Computed values

| formula | space group | case | method | volume [Å³/atom] |
|---|---|---|---|---|
| Ti2ZnBr4 | C2/m | - | r2SCAN+rVV10 | 27 |
| Mo5Ir3Ni2 | Cm | at 10 GPa | MACE-MPA-0 (machine-learned potential) | 14 |